Computed values

Compound & Method & Remark & Pt-I distance to the leaving ligand in the reactant [Å] & Total Wiberg-Mayer bond order to the leaving ligand & Relaxed force constant of the bond that breaks [N/m] & Bader charge on the leaving ligand in the reactant [e] & Electronic dissociation energy to unrelaxed fragments [kJ/mol] \\
\hline
gas-phase reaction PtI → Pt + I & PBE0-D3(BJ) & spin-orbit coupling is treated only roughly & 2.414 & 1.28 & 233 & -0.01 & 284 \\
the gas-phase reaction PtI4 → PtI3 + I & PBE0-D3(BJ) & a species has a lower, rearranged form & 2.591 & 0.49 & 96 & -0.09 & 170 \\